La2Pd4CuP3 [P-4m2] by DFT (r2SCAN) -> mean Bader charge (La) 1.64 e, mean Bader charge (Pd) -0.39 e, mean Bader charge (Cu) 0.05 e, mean Bader charge (P) -0.59 e
Ag4 La1 Y3 [P4/mmm, #123] by DFT (r2SCAN) -> formation energy -0.3 eV/atom
NbPd4Zn5 [P4/mmm] by DFT (r2SCAN) -> bulk modulus 159 GPa
Fr₃VCl₆·4H₂O [Immm, #71] by r2SCAN+U -> electrons per atom (filled shells, Cl 3p) 5.7, band centre from the valence band top (filled shells, Cl 3p) -1.38 eV
Co2 Cr1 Mn1 [P4/mmm, #123] by DFT (r2SCAN) -> mean interband ε2 from 800 to 2500 nm 42
As2 Cu1 Gd1 [P4/nmm, #129] by DFT (r2SCAN) -> magnetic moment 0.0 μB/atom
Au1 Co2 Th2 [Cmmm, #65] by DFT (r2SCAN) -> colour CIELAB (L*) 82, colour CIELAB (a*) 0.00, colour CIELAB (b*) 2, colour CIELAB (C*) 2
ErNiB4 [Pbam] by DFT (r2SCAN) -> reflectance (450 nm) 38 %, reflectance (550 nm) 37 %, reflectance (633 nm) 42 %, reflectance (650 nm) 42 %
Fe1 Ga1 O6 Pt1 [P3̄1c, #163] by r2SCAN+U -> hole mass (in the ab plane) 1.9 m_e, hole mass (along c) 2.4 m_e
SmCuIn [P-62m] by DFT (r2SCAN) -> shear modulus 28.4 GPa, Young's modulus 76.1 GPa, Poisson ratio 0.34, density 8.37 g/cm³, hydrostatic bulk modulus 78.7 GPa, universal anisotropy index 7.6
Bi2 Co1 O6 Ti1 [Pm, #6] by hybrid DFT (HSE06) -> calculated least direct gap 2.51 eV, calculated band gap with spin-orbit coupling 2.11 eV
Ag12GaAl3 [P4/mmm] by DFT (r2SCAN) -> mean Bader basin volume (Ag) 18.0 Å³, mean Bader basin volume (Ga) 15.6 Å³, mean Bader basin volume (Al) 11.9 Å³
Hf5BN4 [I4/m] by DFT (r2SCAN) -> resistivity times mean free path along worst axis 14.0 ×10⁻¹⁶ Ω m²
Hg1 S1 Se1 Zn1 [R3m, #160] by hybrid DFT (HSE06) -> calculated band gap 1.2 eV
Ba1 Cu1 Gd1 Te3 [Cmcm, #63] by r2SCAN+rVV10 -> magnetic moment 0.0 μB/atom
Ag5 Ga6 Zn1 [C2/m, #12] by DFT (r2SCAN) -> colour CIELAB (L*) 93, colour CIELAB (a*) 0.00, colour CIELAB (b*) 0.00, colour CIELAB (C*) 0.00